Within OFR2, Ba4CaSn3O12 in Im-3m, No. 229 is found to have a density of states within about 0.4 eV of the Fermi energy of 0.729 states/eV per atom.

A neutral copper-on-magnesium antisite in Mg2YCu9 in C2/m, No. 12 (36-atom host supercell) was studied in HSE, where its density of states within about 0.4 eV of the Fermi energy equals 0.317 states/eV per atom.

A substitutional lithium impurity at the aluminum site (site 4 of 4) in Mo3Al8 in C2/m, No. 12 (1-in-24 replacement) was studied in GGA-PBEsol, where its density of states within about 0.4 eV of the Fermi energy equals 0.330 states/eV per atom.

A substitutional tin impurity at the indium site in Mg2Ag2In in P4/mbm, No. 127 (1-in-6 replacement) was studied in r²SCAN (remark: doubtful), where its density of states within about 0.4 eV of the Fermi energy equals 0.259 states/eV per atom.

PdAu3In2 in C2/m, No. 12 was studied in HSE, where its density of states within about 0.4 eV of the Fermi energy equals 0.248 states/eV per atom.

Ta substituting for Hf in HfSnSe2Te2 in P-3m1 (1 in 4) was studied in rVV10, where its density of states within about 0.4 eV of the Fermi energy equals 0.309 states/eV per atom.

Within SOGGA, TiTaRuAl5 in P4/mmm is found to have a density of states within about 0.4 eV of the Fermi energy of 0.639 states/eV per atom.

The neutral palladium vacancy (site 4 of 4) in YNb2Pd9 in I4/mmm, No. 139 (24-atom host supercell) was studied in HSE, where its density of states within about 0.4 eV of the Fermi energy equals 0.334 states/eV per atom.

YScSi3Ge3 in C2/m, No. 12 was studied in AM05, where its density of states within about 0.4 eV of the Fermi energy equals 0.362 states/eV per atom.

Ti6VCrMn8 in I4/mmm was studied in GGA-PBEsol (remark: doubtful: the average over energy may be far from the value at the Fermi level itself, and can even change the other way), where its density of states within about 0.4 eV of the Fermi energy equals 0.909 states/eV per atom.

Within HSE12, a neutral Ir vacancy in BaIr2BP in I4mm (25-atom cell) is found to have a density of states within about 0.4 eV of the Fermi energy of 0.240 states/eV per atom.

A neutral Au vacancy (7-fold site) in Au7Al3 in P63mc (40-atom cell) was studied in HISS, where its density of states within about 0.4 eV of the Fermi energy equals 0.233 states/eV per atom.

Zr substituting for V in corundum-type V2O3 in R-3c (1 in 16) was studied in HSEsol, where its density of states within about 0.4 eV of the Fermi energy equals 0.006 states/eV per atom, its total magnetization of the cell equals 31 μB and its largest local spin magnetic moment μ_spin equals 1.931 μB.

Within HISS, ZrRu2Si2 in I4/mmm, No. 139 is found to have a density of states within about 0.4 eV of the Fermi energy of 0.236 states/eV per atom, a Hill-averaged shear modulus GH of 108.5 GPa, a VRH-averaged elastic modulus E of 279.9 GPa, an elastic stiffness coefficient c11 of 369.5 GPa, an elastic stiffness coefficient c12 of 160.4 GPa and an elastic stiffness coefficient c13 of 142.0 GPa.

A substitutional copper impurity at the iron site in WFePd6 in P4/mmm, No. 123 (1-in-4 replacement) was studied in HSE (remark: doubtful: the cells may be in different spin or electronic states, so their differences needn't come from the stated change), where its density of states within about 0.4 eV of the Fermi energy equals 0.280 states/eV per atom and its spin polarisation of the electronic states near the Fermi level equals 9.17 %.

Within mBEEF, a substitutional silicon impurity at the carbon site (next to 3 Nb and 2 Ta) in TaNbC2 in P-6m2, No. 187 (1-in-16 replacement) (remark: doubtful) is found to have a density of states within about 0.4 eV of the Fermi energy of 0.365 states/eV per atom.

Within HISS, NbCo2Al3 in P4/mmm, No. 123 is found to have a density of states within about 0.4 eV of the Fermi energy of 0.281 states/eV per atom.

Within GGA-PBEsol, a substitutional silicon impurity at the carbon site in HfTaCN in P3m1, No. 156 (1-in-9 replacement) is found to have a density of states within about 0.4 eV of the Fermi energy of 0.232 states/eV per atom.

Within HSE, In substituting for Ga in ScCu9Ga2 in R-3m (1 in 8) is found to have a density of states within about 0.4 eV of the Fermi energy of 0.395 states/eV per atom.

Within v2-sregTM, the neutral magnesium vacancy in Ba3MgO in Pm-3m, No. 221 (40-atom host supercell) is found to have a density of states within about 0.4 eV of the Fermi energy of 0.935 states/eV per atom.

Ca2LaAl9 in R-3m, No. 166 was studied in r²SCAN, where its density of states within about 0.4 eV of the Fermi energy equals 0.414 states/eV per atom.

RuPt2CuAl2 in P-4m2, No. 115 was studied in DFT-LDA, where its density of states within about 0.4 eV of the Fermi energy equals 0.717 states/eV per atom.

A substitutional platinum impurity at the cobalt site in RuCoCu2 in P4/mmm, No. 123 (1-in-9 replacement) was studied in HISS, where its density of states within about 0.4 eV of the Fermi energy equals 0.385 states/eV per atom, its spin polarisation of the electronic states near the Fermi level equals -28.13 %, its total magnetization of the cell equals 32.84 μB and its largest local spin magnetic moment μ_spin equals 2.306 μB.

Within r²SCAN, V2Pd in P4/nmm, No. 129 is found to have a density of states within about 0.4 eV of the Fermi energy of 0.903 states/eV per atom.

A substitutional hafnium impurity at the gallium site in FeCo2Ga in Fm-3m, No. 225 (12.5% Hf-doped) was studied in optB86b-vdW+SOC, where its density of states within about 0.4 eV of the Fermi energy equals 0.630 states/eV per atom, its total magnetization of the cell equals 40.29 μB, its largest local spin magnetic moment μ_spin equals 2.778 μB and its highest atom-resolved orbital moment mL in absolute value equals 0.058 μB.

Within GGA-PBEsol, Cu4Rh2Ti5Al in I4mm, No. 107 is found to have a density of states within about 0.4 eV of the Fermi energy of 0.990 states/eV per atom, a spin polarisation of the electronic states near the Fermi level of -0.04 % and a largest local spin magnetic moment μ_spin of 0.561 μB.

Within GGA-PBEsol, Ba2IrGaN in P4/mmm, No. 123 is found to have a density of states within about 0.4 eV of the Fermi energy of 0.571 states/eV per atom.

The neutral selenium vacancy (site 2 of 4) in HfTiPt2Se8 in P2/m, No. 10 (24-atom host supercell) was studied in r2SCAN+D3(BJ), where its density of states within about 0.4 eV of the Fermi energy equals 0.292 states/eV per atom.

Within BEEF-vdW, a substitutional chromium impurity at the molybdenum site (next to 4 Mo and 4 Nb) in Nb2WMo4 in R3m, No. 160 (1-in-16 replacement) is found to have a density of states within about 0.4 eV of the Fermi energy of 0.542 states/eV per atom.

A substitutional ruthenium impurity at the cobalt site in Ti3Co3Ge2Si in P-62m, No. 189 (16.7% Ru-doped) was studied in r²SCAN (remark: doubtful), where its density of states within about 0.4 eV of the Fermi energy equals 0.577 states/eV per atom, its spin polarisation of the electronic states near the Fermi level equals -3.75 %, its total magnetization of the cell equals 0.913 μB and its largest local spin magnetic moment μ_spin equals 0.867 μB.

Lu substituting for Sc (site 2 of 3) in Sc3HfC2Sb2 in P3m1 (1 in 12) was studied in MS-B86bl, where its density of states within about 0.4 eV of the Fermi energy equals 0.423 states/eV per atom.

Within HSE, a substitutional bismuth impurity at the tellurium site (site 5 of 6) in HfMo3Se2Te6 in P3m1, No. 156 (1-in-24 replacement) is found to have a density of states within about 0.4 eV of the Fermi energy of 0.207 states/eV per atom.